Computed values

crystal & space group & case & theory & remark & result & lab value \\
\hline
tetragonal ordered CdSe$_{0.8}$Te$_{0.2}$ & #82 & - & r²SCAN & - & hole mass (harmonic mean over directions) 0.227 m_e & - \\
tetragonal V$_4$MoIr$_5$ & #123 & (110) slab, 7.7 Å slab & r²SCAN & - & mean distance to the nearest neighbour 2.552 Å; distance between the film's outermost nuclei 5.708 Å; shortest distance between two atoms 2.510 Å & - \\
A15 W & - & (311) slab, 5.1 Å slab & r²SCAN+SOC & doubtful: it includes the strain energy of another functional's geometry & surface energy 3.81 J/m2 & W (Im-3m): mean surface energy 2.8 J/m² (crystal-vapor) \\
hexagonal Sc$_2$As & #189 & (10$\bar{1}$0) slab, 6.3 Å slab & MS-PBEl & - & surface energy 1.06 J/m2 & - \\
Ag2Cu3 & P4/mmm & (110) surface, 7.9 Å film & WC & doubtful & density of states within about 0.2 eV of the Fermi level 0.343 states/eV per atom & - \\
Sc$_2$O & - & slab model of the (101) surface, thickness ≈ 12 Å, Lu substituted for the outermost Sc & HISS+SOC & - & work function 3.29 eV & - \\
SrZrCu10 & Pmmm & Ag substituting for Cu (site 2 of 5), 1 in 20 & MS-PBEl & doubtful: it includes the strain energy of another functional's geometry & substitution energy -0.12 eV & - \\
orthorhombic YCu$_4$Ga & #65 & In substituting for Ga, on 1 of 6 sublattice sites & r²SCAN-L & doubtful: it includes the strain energy of another functional's geometry & substitution energy 0.65 eV & - \\
hexagonal Pt$_2$Te & #194 & (0001) slab, 4.3 Å slab & HSE06 & doubtful: it includes the strain energy of another functional's geometry & surface energy 1.95 J/m2 & - \\
tetragonal Cs$_2$CdGeTe$_4$ & #121 & (100) slab, 18.0 Å slab & TM & - & ionization potential 5.15 eV & - \\
tetragonal FeAuZn & #129 & (110) slab, 8.3 Å slab & r²SCAN & - & density of states within about 0.2 eV of the Fermi level 0.559 states/eV per atom; spin polarisation near the Fermi level -42.34 %; largest spin moment on one atom 2.971 μB & - \\
Hf2Si & I4/mcm & W substituting for Hf, 1 in 16 & r²SCAN+D3(BJ)+SOC & - & density of states within about 0.4 eV of the Fermi level 0.395 states/eV per atom & - \\